Computed values

According to r2SCAN+rVV10, the C2/c FeSiO3 clinopyroxene(001) surface (5.0 Å thick film) has a net magnetization of 0.8 μB per atom.
At the DFT (PBEsol) level, the Al1 Mn2 Ta1(110) surface (Fm-3m) (6.3 Å thick film) shows a net magnetization of 0.9 μB per atom.
According to DFT (PBE), L12 Fe3Pd has a net magnetization of 2.1 μB per atom.
At the DFT (PBE) level, the A-type Eu2O3(0001) surface (6.0 Å thick film) shows a net magnetization of 2.4 μB per atom.
According to DFT (r2SCAN), a (110) film of ScVSi4 (about 8 Å thick (on the ordered crystal's own axes), with La for the outermost Sc) (remark: doubtful: the cells may differ in a second way, such as a distortion that only some of them made, so their differences needn't come from the stated change) has a net magnetization of 0.2 μB per atom.
According to DFT (LDA), C1 Co4 (Pm-3m) has a net magnetization of 0.9 μB per atom.
According to DFT (PBEsol), a thin film exposing the (100) face of Ga1 Mn1 Ni2 (t_film ≈ 8 Å, surface ∥ parent {110}_tet, Re replacing the outermost Mn) has a net magnetization of 0.6 μB per atom.
According to WC, a (001) film of Fe (about 7 Å thick, with Ti for the outermost Fe) (remark: doubtful) has a net magnetization of 0.8 μB per atom.
At the DFT (LDA) level, the Fe2 Ni1(110) surface (Cmme) (5.8 Å thick film) shows a net magnetization of 1.9 μB per atom.
At the DFT (PBE) level, orthorhombic Co2Si shows a net magnetization of 0.2 μB per atom.
According to revPBE, Cr1 Fe1 Rh2 (Pmmm) (remark: doubtful) has a net magnetization of 0.5 μB per atom.
According to DFT (PBEsol), the Co2 Fe1 Ni4(11-20) surface (R-3m) (4.9 Å thick film) has a net magnetization of 1.3 μB per atom.
At the r2SCAN+rVV10 level, a sheet of 1T-VTe2 (P-3m1) (4 layers) shows a net magnetization of 0.4 μB per atom.
According to DFT (PBEsol), the B6 Nd1(110) surface (Pm-3m) (8.7 Å thick film) has a net magnetization of 0.5 μB per atom.
At the optB88-vdW level, LaNi4Pt (Cmmm) shows a net magnetization of 0.2 μB per atom.
According to DFT (PBEsol), C1 S1 Tl2 V1 (P-6m2) has a net magnetization of 0.2 μB per atom.
According to DFT (r2SCAN), Gd1 P2 Pd2 (I4/mmm) has a net magnetization of 1.4 μB per atom.
At the HSEsol level, Pb2Bi2Fe2ZrTiO12 (C2) (remark: not the ground state) shows a net magnetization of 0.5 μB per atom.
At the DFT (PBEsol) level, a thin film exposing the (0001) face of Co (thickness ≈ 10 Å) shows a net magnetization of 1.7 μB per atom.
According to DFT (PBE), the (010) surface of Fe3Ni2 (Fmmm) (5.7 Å film) has a net magnetization of 1.9 μB per atom.
According to PBE+rVV10L, a thin film exposing the (100) face of Co1 Ni3 Pt2 (ca. 13 Å thick, in the ordered crystal's own setting, outermost Pt sites occupied by Ru) has a net magnetization of 0.8 μB per atom.
According to DFT (PBEsol), the Au1 Ir1 Mn2(110) surface (P4/mmm) (5.9 Å thick film) (remark: not the ground state) has a net magnetization of 2.0 μB per atom.
According to AM05, the Co1 Fe4(001) surface (I4/mmm) (21.4 Å thick film) has a net magnetization of 2.4 μB per atom.
At the DFT (r2SCAN) level, the Co1 Ni1 Pd1(11-20) surface (P3m1) (6.5 Å thick film) shows a net magnetization of 1.1 μB per atom.
According to DFT (PBE), the (001) surface of Cu2Sb-type MnAlGe (P4/nmm) (5.8 Å film) has a net magnetization of 0.8 μB per atom.
According to BLYP, the (001) surface of beta-FeB (Pnma) (6.0 Å film) has a net magnetization of 0.9 μB per atom.
According to DFT (LDA), Cd1 Ir1 O3 (Cmcm) has a net magnetization of 0.0 μB per atom.
According to DFT (PBE), the hcp Ni(0001) surface (P63/mmc) (15.9 Å thick film) has a net magnetization of 0.6 μB per atom.
According to DFT (PBE), Fe2GeSi (P21) has a net magnetization of 0.5 μB per atom. Experiment gives FeSi0.5Ge0.5 (alloy, cubic FeSi type, P213) a saturation moment per atom of 0.1 μB (polycrystal, 5 K, spontaneous moment, SQUID magnetometry).
At the DFT (PBE) level, the Al1 Co1(10-10) surface (P63/mmc) (9.3 Å thick film) (remark: doubtful: the cells may differ in a second way, such as a distortion that only some of them made, so their differences needn't come from the stated change) shows a net magnetization of 0.3 μB per atom.
At the DFT (PBEsol) level, the CuAl2-type FeGe2(101) surface (9.4 Å thick film) (remark: not the ground state) shows a net magnetization of 0.5 μB per atom.
At the DFT (PBEsol) level, the rutile VO2(100) surface (P42/mnm) (6.8 Å thick film) shows a net magnetization of 0.3 μB per atom.